{"formula": "SiO2(100) (rutile structure) covered by TiN(001)", "xc": "r²SCAN+rVV10", "remark": "this method failed a lab check: a work of adhesion's change between two substrates", "work of separation [J/m²]": 0.42, "work of adhesion (at most twice the metal's surface energy) [J/m²]": 0.42, "contact angle [degrees]": 140}
{"formula": "Ba2TiO4(001)/Zr3GeO8(101) interface", "xc": "r²SCAN+rVV10", "work of separation [J/m²]": 1.54, "shortest distance across [Å]": 2.02, "interface dipole [eV]": -1.87}
{"formula": "MnTe(0001)/Ba2ZrS4(110) interface", "xc": "r²SCAN+rVV10", "work of separation [J/m²]": 0.97, "shortest distance across [Å]": 2.49, "interface dipole [eV]": 0.92}
{"formula": "YSi(010) (CrB type) covered by TiN(001)", "xc": "r²SCAN+rVV10", "work of separation [J/m²]": 1.42, "work of adhesion (at most twice the metal's surface energy) [J/m²]": 1.42, "contact angle [degrees]": 102, "spacing [Å]": 2.59}
{"formula": "BAs(110)/Ca3WO6(10-1) interface", "xc": "r²SCAN+rVV10", "work of separation [J/m²]": 1.61, "shortest distance across [Å]": 1.44, "interface dipole [eV]": 2.19}
{"formula": "CuAu(101) on KBr(110) (rock salt structure)", "xc": "r²SCAN+rVV10", "remark": "this method failed a lab check: a work of adhesion's change between two substrates", "work of separation [J/m²]": 0.51, "work of adhesion (at most twice the metal's surface energy) [J/m²]": 0.51, "contact angle [degrees]": 130}
{"formula": "In4Sn3O12(001)/Cu2SiS3(010) interface", "xc": "r²SCAN+rVV10", "work of separation [J/m²]": 1.26, "shortest distance across [Å]": 1.65, "interface dipole [eV]": -0.35}
{"formula": "MgB7(001)/SnF3(111) interface", "xc": "r²SCAN+rVV10", "work of separation [J/m²]": 3.04, "shortest distance across [Å]": 1.43, "interface dipole [eV]": -1.21}
{"formula": "Ti2Se(010)/Ti(0001) interface", "xc": "r²SCAN+rVV10", "work of separation [J/m²]": 3.44, "shortest distance across [Å]": 2.40, "contact potential [eV]": -0.94}
{"formula": "NiSi2(110)/Bi2OS2(001) interface", "xc": "r²SCAN+rVV10", "remark": "this method failed a lab check: work of separation", "work of separation [J/m²]": 0.63}
{"formula": "Hf(0001) on W-ended WC(0001) (tungsten carbide structure)", "xc": "r²SCAN+rVV10", "remark": "this method failed its lab check", "work of separation [J/m²]": 4.57, "work of adhesion (at most twice the metal's surface energy) [J/m²]": 4.33, "contact angle [degrees]": 0}
{"formula": "P4132 Mo3Al2C(100) on Fm-3m LaBi(100)", "xc": "r²SCAN+rVV10", "work of separation [J/m²]": 2.15, "shortest distance across [Å]": 2.55, "contact potential [eV]": 0.61}
{"formula": "P63/mmc Ti2AlC(0001) on C2/c YNbO4(010)", "xc": "r²SCAN+rVV10", "remark": "this method failed a lab check: work of separation", "work of separation [J/m²]": 2.72}
{"formula": "Fd-3m TiW(110) [bcc (110)] on P41212 MgAs4(100)", "xc": "r²SCAN+rVV10", "remark": "this method failed a lab check: work of separation", "work of separation [J/m²]": 2.28}
{"formula": "cubic CdSe(110)/KBiS2(10-14) interface", "xc": "r²SCAN+rVV10", "work of separation [J/m²]": 0.45, "shortest distance across [Å]": 2.58, "interface dipole [eV]": 1.16}
{"formula": "Mo(100)/Ba2ZrO4(001) interface", "xc": "r²SCAN+rVV10", "remark": "this method failed a lab check: work of separation", "work of separation [J/m²]": 1.16}
{"formula": "Ga2O3(01−12) (corundum structure) covered by Mo(110)", "xc": "r²SCAN+rVV10", "remark": "the interface didn't stay intact; this method failed a lab check: a work of adhesion's change between two substrates", "work of separation [J/m²]": 2.63, "work of adhesion (at most twice the metal's surface energy) [J/m²]": 2.63, "contact angle [degrees]": 103}
{"formula": "NbSi2(0001)/ZnTe(110) interface", "xc": "r²SCAN+rVV10", "remark": "this method failed a lab check: work of separation", "work of separation [J/m²]": 1.12}
{"formula": "P42/mnm TaO2(100) on R-3m PdCoO2(0001)", "xc": "r²SCAN+rVV10", "work of separation [J/m²]": 3.09, "shortest distance across [Å]": 2.05, "contact potential [eV]": -0.10}
{"formula": "Pnma Ni2Si(100) on C2/c Y2SiO5(20-1)", "xc": "r²SCAN+rVV10", "remark": "this method failed a lab check: work of separation", "work of separation [J/m²]": 1.16}
{"formula": "WP2(010)/MgCu2(100) interface", "xc": "r²SCAN+rVV10", "work of separation [J/m²]": 2.32, "shortest distance across [Å]": 2.42, "contact potential [eV]": 0.75}
{"formula": "Fm-3m SrSe(100) on P21 HfZrO4(001) [ferroelectric hafnia (100)]", "xc": "r²SCAN+rVV10", "work of separation [J/m²]": 0.89, "shortest distance across [Å]": 2.43, "interface dipole [eV]": -1.31}
{"formula": "GdScO3(100)/orthorhombic CaSnO3(100) interface", "xc": "r²SCAN+rVV10", "work of separation [J/m²]": 3.33, "shortest distance across [Å]": 2.07, "interface dipole [eV]": -0.48}
{"formula": "P63/mmc Cr2AlC(0001) on P63/mmc InSe(0001)", "xc": "r²SCAN+rVV10", "remark": "this method failed a lab check: work of separation", "work of separation [J/m²]": 1.73}